HfNOTi (space group R3m)
functional: DFT (PBE)
energy of formation: -2.1 eV/atom

N8Si5Zr (space group Pm)
functional: HSE06@PBE
calculated band gap: 4.1 eV

Se3Sn2Te3Zr (space group P3m1)
functional: PBE+D3(BJ)
energy of formation: -0.5 eV/atom

C6Si5Sn (space group P3m1), -3% uniaxial strain along [11-20]
functional: SevenNet-l3i5 (machine-learned potential)
volume: 11 Å³/atom

N2ScY (space group R-3m)
functional: DFT (PBE)
volume: 13 Å³/atom

ClF3Sr2 (space group R3m)
functional: r2SCAN meta-GGA
mean electron mass: 0.52 m_e

AuNiO2 (space group P-4m2)
functional: PET-OMat-S (machine-learned potential)
elastic constant C44: 8.49 GPa
Poisson's ratio (Hill average): 0.412
longitudinal speed of sound in a polycrystal: 3.678 km/s
transverse speed of sound in a polycrystal: 1.426 km/s
elastic Debye temperature: 205.0 K

B2 CoFe (space group Pm-3m), at 5 GPa
functional: DFT (PBE)
net moment: 2.3 μB/atom
observed: CoFe (Pm-3m) at ambient pressure: saturation moment per atom 2.4 μB (nearly complete atomic order)

CGeSn2 (space group P-4m2)
functional: PBE+D3(BJ)
elastic Debye temperature: 304.5 K

CaO6SrZr2 (space group P4/mmm)
functional: SevenNet-l3i5 (machine-learned potential)
remark: without LO-TO splitting
top optical phonon: 818 cm-1

Al8In2P5Sb5 (space group Cm), +4.5% uniaxial strain along [010]
functional: PET-OMAD-S (machine-learned potential)
volume: 26 Å³/atom

InO7ScSi2 (space group C2)
functional: DFT (PBE)
mean electron mass: 0.53 m_e

Cu2GaInO4 (space group Pnnm), +2% biaxial strain in the (100) plane, other dimensions held
functional: PET-OMat-S+D3(BJ) (machine-learned potential)
energy relative to the unstrained cell: 11.40 meV/atom
mean in-plane stress, positive in tension: 6.888 GPa

S2Se2TiZr (space group P3m1)
functional: r2SCAN+rVV10
calculated smallest direct gap: 0.443 eV

WMoTe4 (space group P21/m), -1.2% uniaxial strain along [010]
functional: r2SCAN+D3(BJ)
density of states within about 0.4 eV of the Fermi level: 0.260 states/eV per atom
energy relative to the unstrained cell: 0.969 meV/atom
uniaxial stress, positive in tension: -1.029 GPa

GeNiSi (space group F-43m)
functional: DFT (PBE)
density of states within about 0.2 eV of the Fermi level: 0.350 states/eV per atom
mean Fermi velocity: 7.482 10⁵ m/s